DFT results

optB88-vdW predicts that RuNiIr (I4mm, no. 107) has an average DOS within approximately ±0.2 eV of the Fermi level of 1.383 states/eV per atom and a mean Fermi speed of 3.490 10⁵ m/s.